crystal  symmetry  method  remark  energy of formation [eV/atom]  expt.
chalcopyrite CdGeAs2  -  PET-OMat-S (machine-learned potential)  -  -0.08  formation enthalpy -64.8 kJ/mol
CdTaN2  I41/amd  r2SCAN+SOC  doubtful: it includes the strain energy of another functional's geometry  -0.23  -
HfNbC2  Pmmn, No. 59  PET-OMAD-S (machine-learned potential)  -  -0.86  -
In2Al4Sb3As3  P3m1, No. 156  LDA  -  -0.18  -
TiFeCoSi  F-43m, No. 216  RPA@PBEsol  doubtful: it includes the strain energy of another functional's geometry  -0.54  -
InGaS2  P21/m, No. 11  LDA  -  -0.53  -
BaMgAl3  I-4m2, No. 119  SevenNet-l3i5 (machine-learned potential)  -  -0.21  -
Ti2SiGe3  C2, No. 5  GGA-PBEsol  -  -0.55  -
Mo2Sn3Sb  Fmm2, No. 42  SOGGA11  -  -0.13  -
SnS2  R-3m, No. 166  r2SCAN+D3(BJ)  -  -0.60  SnS2 (berndtite, P-3m1): formation enthalpy -153.6 kJ/mol (298 K)
HfTaNb2C2  P3m1  PET-OMAD-S (machine-learned potential)  -  -0.60  -
Zn2La2CuAgP4  Cm, No. 8  r2SCAN+rVV10  -  -0.87  -
Mg4S2SeTe  I-42m, No. 121  LDA  -  -1.25  -
Ca2TaO3  C2/m, No. 12  HSE  -  -2.27  -
AlPdAu6  I4/mmm, No. 139  WC  doubtful: it includes the strain energy of another functional's geometry  -0.22  -
A15 V3Pb  -  mBEEF  -  0.11  -
ZrTiSe5S  Pm  HSE06+D3(BJ)  -  -1.15  -
MnFe2In3  Cmmm  LDA  doubtful: it includes the strain energy of another functional's geometry  0.30  -
BaAu  P63/mmc, No. 194  r2SCAN+rVV10  -  -0.64  -
SrAgI2Br  C2, No. 5  r2SCAN+D3(BJ)  -  -1.56  -
TiNbGe  I4/mmm  HSE  doubtful: it includes the strain energy of another functional's geometry  -0.61  -
SrAlSi2  P-3m1, No. 164  SevenNet-l3i5 (machine-learned potential)  -  -0.33  -
HfZrSn2O8  Immm, No. 71  MACE-MPA-0 (machine-learned potential)  -  -2.69  -
Ta2Ru  I4/mmm, No. 139  RPA@r2SCAN  -  -0.31  -
BaB2SiS6  P1, No. 1  vdW-DF3-opt1  -  -1.06  -
Cs2Li2Cd2TeSe3  C2, No. 5  HSE  -  -1.15  -
CsNaAg2Se2  P-3m1, No. 164  GGA-PBEsol  -  -0.63  -
Ag2Au2TeSe  Cmm2, No. 35  r2SCAN+D3(BJ)  -  -0.05  -
MgPt3Ag2  P-3m1  WC  doubtful: it includes the strain energy of another functional's geometry  -0.20  -
Na4RaP2  R-3m  r²SCAN  -  -0.63  -
GaAl4P2As3  Imm2, No. 44  GGA-PBEsol  -  -0.46  -
Pd4CuIn3  P4/mmm, No. 123  PET-MAD-S 1.6 (machine-learned potential)  -  -0.47  -